First-principles data

Q: What does PBEsol give for TiCrIrZn in F-43m (uniaxially strained by -3% along [001])?
A: The D(E) averaged from about 0.2 eV below to about 0.2 eV above EF is 0.275 states/eV per atom, the average Fermi velocity is 2.183 10⁵ m/s, the spin polarization near the Fermi level is -66.12 %, the maximum local spin moment is 2.792 μB, the MCA energy (positive for easy-axis anisotropy) is -0.133 meV/atom and the Ku is -1.557 MJ/m³.

Task: estimate the MS0 result for Ni7AlGe2 in I4/mmm ((001) in-plane biaxial strain of +0.75%).
Answer: D(E) averaged from about 0.2 eV below to about 0.2 eV above EF 0.505 states/eV per atom

Q: What does WC give for Ni3Pd2CuSn2 in Pm?
A: The D(E) averaged from about 0.2 eV below to about 0.2 eV above EF is 0.538 states/eV per atom.

Q: What does WC give for MoRu5 in Cmmm?
A: The D(E) averaged from about 0.2 eV below to about 0.2 eV above EF is 1.113 states/eV per atom.

Q: What does PBEsol give for MnAg3 in Pm-3m (remark: not the ground state)?
A: The D(E) averaged from about 0.2 eV below to about 0.2 eV above EF is 0.628 states/eV per atom, the average Fermi velocity is 5.185 10⁵ m/s, the spin polarization near the Fermi level is -50.34 %, the Hill-averaged shear modulus GH is 30.86 GPa, the Young's modulus E in the Hill approximation is 84.80 GPa and the elastic constant C11 is 130.6 GPa.

Q: What does AM05 give for Rb3ReH6 in Fm-3m?
A: The D(E) averaged from about 0.2 eV below to about 0.2 eV above EF is 0.650 states/eV per atom, the spin polarization near the Fermi level is -100 % and the maximum local spin moment is 1.278 μB.

Task: estimate the revTPSS result for CoCu3Al4 in P4/mmm.
Answer: D(E) averaged from about 0.2 eV below to about 0.2 eV above EF 0.255 states/eV per atom, spin polarization near the Fermi level -1.52 % and maximum local spin moment 0.629 μB

Task: estimate the SCAN result for hexagonal VSi2 ((11-20) in-plane biaxial strain of -0.5%).
Answer: D(E) averaged from about 0.2 eV below to about 0.2 eV above EF 0.539 states/eV per atom

When HfN (rock salt, Fm-3m) is measured, the shear modulus is 174 GPa and the Young's modulus is 411 GPa.
Q: What does r2SCAN give for HfN in P63/mmc (started as P63/mmc)?
A: The D(E) averaged from about 0.2 eV below to about 0.2 eV above EF is 0.252 states/eV per atom, the Hill-averaged shear modulus GH is 167.2 GPa, the Young's modulus E in the Hill approximation is 417.6 GPa, the elastic constant C11 is 548.2 GPa, the elastic constant C12 is 155.7 GPa and the elastic constant C13 is 125.6 GPa.

Task: estimate the r²SCAN-L result for RuFeIr4 in Pmmm.
Answer: D(E) averaged from about 0.2 eV below to about 0.2 eV above EF 1.004 states/eV per atom, spin polarization near the Fermi level -1.42 % and maximum local spin moment 2.526 μB

Q: What does WC give for SrNbPSe2 in P4/mmm (remark: doubtful)?
A: The D(E) averaged from about 0.2 eV below to about 0.2 eV above EF is 0.399 states/eV per atom.

Q: What does r2SCAN give for SrCoCuZn in R3m?
A: The D(E) averaged from about 0.2 eV below to about 0.2 eV above EF is 0.580 states/eV per atom, the average Fermi velocity is 4.440 10⁵ m/s, the spin polarization near the Fermi level is -34.19 % and the maximum local spin moment is 1.762 μB.

Q: What does PBEsol give for Pd2CuSn in Fm-3m (in the unit cell of Ni2CuSn)?
A: The D(E) averaged from about 0.2 eV below to about 0.2 eV above EF is 0.326 states/eV per atom and the average Fermi velocity is 10.23 10⁵ m/s.

Q: What does vdW-DF3-opt2 give for YPtAlGe in Cmcm?
A: The D(E) averaged from about 0.2 eV below to about 0.2 eV above EF is 0.499 states/eV per atom.

Task: estimate the r²SCAN+rVV10 result for Hf2MoSe4Te2 in P-6m2 (in the unit cell of W2MoSe4Te2).
Answer: D(E) averaged from about 0.2 eV below to about 0.2 eV above EF 0.248 states/eV per atom

Q: What does r²SCAN+SOC give for Lu3Ru2Zn4 in C2/m?
A: The D(E) averaged from about 0.2 eV below to about 0.2 eV above EF is 0.445 states/eV per atom.

Task: estimate the PBEsol result for VAg in P21/m (remark: doubtful).
Answer: D(E) averaged from about 0.2 eV below to about 0.2 eV above EF 0.766 states/eV per atom and average Fermi velocity 3.376 10⁵ m/s

Q: What does r²SCAN+rVV10 give for WTe3 in Cmcm (strained +1.8% in shear between [001] and [100])?
A: The D(E) averaged from about 0.2 eV below to about 0.2 eV above EF is 0.365 states/eV per atom, the strain energy per atom is 1.597 meV/atom and the shear component of the stress tensor is 1.104 GPa.

Task: estimate the PBEsol result for RhPd3 in Pmmm (remark: doubtful).
Answer: D(E) averaged from about 0.2 eV below to about 0.2 eV above EF 1.897 states/eV per atom and maximum local spin moment 0.368 μB

Measurements on Fe (α bcc, Im-3m) find a shear modulus of 82 GPa. Measurements on Fe (α, Im-3m) find a Young's modulus of 200 GPa.
Task: estimate the r2SCAN result for A15 Fe.
Answer: D(E) averaged from about 0.2 eV below to about 0.2 eV above EF 0.765 states/eV per atom, spin polarization near the Fermi level -67.77 %, Hill-averaged shear modulus GH 73.72 GPa, Young's modulus E in the Hill approximation 192.6 GPa, elastic constant C11 345.9 GPa and elastic constant C12 75.78 GPa

Task: estimate the HISS result for W3Ru2 in R-3m.
Answer: D(E) averaged from about 0.2 eV below to about 0.2 eV above EF 0.490 states/eV per atom

Q: What does vdW-DF3-opt2 give for Zr6PdSe2 in P-62m (at p = 10 GPa)?
A: The D(E) averaged from about 0.2 eV below to about 0.2 eV above EF is 0.564 states/eV per atom.

Q: What does LDA give for Nb2GaC MAX phase (uniaxially strained by +1% along [0001])?
A: The D(E) averaged from about 0.2 eV below to about 0.2 eV above EF is 0.437 states/eV per atom.

Task: estimate the LDA result for Mn2In in Cmcm (remark: not the ground state).
Answer: D(E) averaged from about 0.2 eV below to about 0.2 eV above EF 0.910 states/eV per atom, spin polarization near the Fermi level -0.42 % and maximum local spin moment 2.905 μB

Q: What does SCAN give for Cr2Mn3Al in P4/mmm (at p = 5 GPa)?
A: The D(E) averaged from about 0.2 eV below to about 0.2 eV above EF is 0.465 states/eV per atom.

Task: estimate the SG4 result for Y3SiN in Cmcm.
Answer: D(E) averaged from about 0.2 eV below to about 0.2 eV above EF 0.909 states/eV per atom

Task: estimate the r2SCAN result for Ru4Rh3 in I4/mmm.
Answer: D(E) averaged from about 0.2 eV below to about 0.2 eV above EF 1.049 states/eV per atom

Task: estimate the AM05 result for TaMnPd6 in P4/mmm (at p = 10 GPa).
Answer: D(E) averaged from about 0.2 eV below to about 0.2 eV above EF 0.317 states/eV per atom, spin polarization near the Fermi level 31.14 % and maximum local spin moment 3.873 μB

Q: What does r²SCAN+D3(BJ) give for 2H-TaSe2 in P63/mmc (-1% uniaxial strain along [11-20])?
A: The D(E) averaged from about 0.2 eV below to about 0.2 eV above EF is 0.776 states/eV per atom, the strain energy per atom is 1.020 meV/atom and the axial stress under uniaxial loading (tensile positive) is -1.523 GPa.

Task: estimate the PBEsol result for CoCu5 in P2/m.
Answer: D(E) averaged from about 0.2 eV below to about 0.2 eV above EF 0.564 states/eV per atom, spin polarization near the Fermi level -39.77 %, Hill-averaged shear modulus GH 69.55 GPa, Young's modulus E in the Hill approximation 184.7 GPa, maximum local spin moment 1.359 μB and Poisson's ratio from the Hill-averaged bulk and shear moduli 0.328

Q: What does r2SCAN give for YNi4InAl2 in R-3m?
A: The D(E) averaged from about 0.2 eV below to about 0.2 eV above EF is 0.571 states/eV per atom, the Hill-averaged shear modulus GH is 42.88 GPa, the Young's modulus E in the Hill approximation is 110.6 GPa, the elastic constant C11 is 201.1 GPa, the elastic constant C12 is 79.44 GPa and the elastic constant C13 is 52.99 GPa.

Task: estimate the r²SCAN+SOC result for URhGa5 in P4/mmm (uniaxially strained by +2.4% along [100]).
Answer: D(E) averaged from about 0.2 eV below to about 0.2 eV above EF 0.662 states/eV per atom